Simulation summary

- TiIrSi (Pnma, orthorhombic), +1.2% uniaxial deformation along [010]: PBEsol longest Si–neighbour distance in the first coordination sphere 2.716 Å, average strain perpendicular to the loading direction -0.381 %
- GeCP2H5I3 (Amm2, orthorhombic), constrained to the SnCP2H5I3 lattice: HSE06@PBE calculated minimum direct band gap 2.007 eV
- TiN (Fm-3m), on the lattice of ZrN: r²SCAN bulk elastic modulus 87 GPa [experiment: unstrained TiN (cubic, Fm-3m): bulk modulus = 325 GPa]
- Hf3TaNb2C6 (P-3m1, trigonal), -1.2% (11-20) biaxial strain: PET-MAD-S 1.6 (machine-learned potential) strain energy per atom 5.541 meV per atom, mean biaxial stress (tension positive) -6.493 GPa
- CdCoAl4 (Pmma, orthorhombic): MACE-MPA-0 (machine-learned potential) bulk elastic modulus 82 GPa
- Sc2O2Se (I4/mmm, tetragonal): LDA calculated minimum direct band gap 1.976 eV
- ordered Sn0.125Ge0.875 (Amm2, orthorhombic): PBEsol formation energy 0.12 eV per atom
- aluminum orthotantalate (C2/m, monoclinic): HSE06@PBE calculated band gap Eg 6.04 eV
- ordered BaHf0.5Ti0.5O3 (Fm-3m, cubic): PBEsol total (electronic + ionic) dielectric constant 73.2 [experiment: BaHf0.5Ti0.5O3 (alloy, amorphous): static permittivity = 18 (film, at 100 kHz, as deposited at 400 C, approximate, capacitance-voltage)]
- AlVAs2Br2 (I-4m2, tetragonal), under biaxial strain of +3% in the (001) plane, other dimensions fixed: PBEsol (remark: doubtful) mean nearest-neighbour distance 2.535 Å, minimum distance from V to its nearest neighbors 2.544 Å, longest V–neighbour distance in the first coordination sphere 2.564 Å
- ordered Ge0.25Si0.75O2 (P312, trigonal), ordered P312 structure with 50% unlike-atom pairs: PBE (remark: doubtful: it includes the strain energy of another functional's geometry) energy relative to the ordered P3 structure 0.290 meV per atom
- LiZnP (F-43m), -0.5% uniaxial strain along [001]: PBEsol strain energy per atom 0.250 meV per atom
- RuGa (Pm-3m, cubic), constrained to the RuSi lattice: SevenNet-l3i5 (machine-learned potential) vL (polycrystal) 5.713 km s⁻¹, polycrystalline transverse sound velocity 2.500 km s⁻¹, Debye temperature from elastic constants 360.2 K
- GdGaAl2O6 (R3, rhombohedral): PBE total magnetic moment per atom 0.70 μB per atom
- ZrHfMoSi6 (P2, monoclinic): PBEsol V/N 15.0 Å^3/atom
- PbZnSSe (Amm2, orthorhombic): rev-vdW-DF2 formation energy -0.38 eV per atom